DFT results

- Cu-Ag compound Cu3Ag (C2/m, #12): r2SCAN closest Cu–Cu contact distance 2.49 angstrom, minimum Cu–Ag interatomic distance 2.65 angstrom
- MgMn3O7 (magnesium manganese oxide) (R-3, #148): r²SCAN+U minimum Mn–O interatomic distance 1.85 angstrom, minimum Mg–O interatomic distance 1.97 angstrom
- ZnMnIn4S8 (zinc manganese indium sulfide) (Cm, #8): r²SCAN+rVV10 minimum Zn–S interatomic distance 2.33 angstrom, minimum In–S interatomic distance 2.40 angstrom, minimum Mn–S interatomic distance 2.54 angstrom
- Ag-In-Ga compound Ag3In8Ga (Pm-3m, #221): r2SCAN minimum Ag–In interatomic distance 2.87 angstrom, minimum In–Ga interatomic distance 2.89 angstrom
- Sr-In-Ga compound SrIn5Ga (P4/mmm, #123): r2SCAN minimum In–Ga interatomic distance 2.93 angstrom, closest In–In contact distance 3.13 angstrom, minimum Sr–In interatomic distance 3.38 angstrom
- Hf2AuB2 (hafnium gold boride) (Cmmm, #65): r2SCAN closest B–B contact distance 1.74 angstrom, minimum Hf–B interatomic distance 2.44 angstrom, minimum Au–B interatomic distance 2.83 angstrom
- W2NiB2 (tungsten nickel boride) (P4/mbm, #127): r2SCAN closest B–B contact distance 1.80 angstrom, minimum Ni–B interatomic distance 2.29 angstrom, minimum W–B interatomic distance 2.32 angstrom
- InSnF3 (indium tin fluoride) (Cm, #8): r²SCAN+rVV10 minimum Sn–F interatomic distance 2.06 angstrom, minimum In–F interatomic distance 2.28 angstrom
- Mo-Pd-Pt compound MoPdPt14 (P4/mmm, #123): r2SCAN minimum Mo–Pt interatomic distance 2.74 angstrom, closest Pt–Pt contact distance 2.75 angstrom, minimum Pd–Pt interatomic distance 2.77 angstrom
- Ca-Y-Cu compound Ca2YCu2 (P4/mbm, #127): r2SCAN closest Cu–Cu contact distance 2.44 angstrom, minimum Y–Cu interatomic distance 2.99 angstrom, minimum Ca–Cu interatomic distance 3.13 angstrom
- CaPtP (calcium platinum phosphide) (I41md, #109): r2SCAN minimum Pt–P interatomic distance 2.33 angstrom, minimum Ca–Pt interatomic distance 3.08 angstrom
- Na3LaHo2Te6 (sodium lanthanum holmium telluride) (C2/m, #12): r²SCAN+rVV10 minimum Ho–Te interatomic distance 3.07 angstrom, minimum Na–Te interatomic distance 3.15 angstrom, minimum La–Te interatomic distance 3.20 angstrom
- Sc-Hf-Au compound ScHfAu (C2/m, #12): r2SCAN minimum Hf–Au interatomic distance 2.81 angstrom, minimum Sc–Au interatomic distance 2.88 angstrom
- Sc-Hf-Zn compound Sc2HfZn3 (P-3m1, #164): r2SCAN minimum Sc–Zn interatomic distance 2.86 angstrom, minimum Hf–Zn interatomic distance 2.87 angstrom
- Na2SrThCl8 (sodium strontium thorium chloride) (P2/m, #10): r²SCAN+rVV10 minimum Na–Cl interatomic distance 2.68 angstrom, minimum Th–Cl interatomic distance 2.68 angstrom, minimum Sr–Cl interatomic distance 2.77 angstrom
- Sc3IrGe3 (scandium iridium germanide) (Cmcm, #63): r2SCAN minimum Ir–Ge interatomic distance 2.49 angstrom, closest Ge–Ge contact distance 2.51 angstrom, minimum Sc–Ge interatomic distance 2.70 angstrom